Within r²SCAN, an O atom (bonded to 1 Ga and 3 Zn at 1.90 to 2.02 Å) in low-density amorphous structure of InGaZnO4 at 5.24 grams per cubic centimetre (pristine, quenched model 5) (remark: such values missed their lab check; a learned potential made the glass) is found to have a ¹⁷O QCC (C_Q) of 2.35 MHz and an electric field gradient asymmetry parameter of 0.70.